DFT results

1. BiO12Sc6Y (R-3, rhombohedral): HSEsol Debye temperature derived from elastic moduli 539.9 K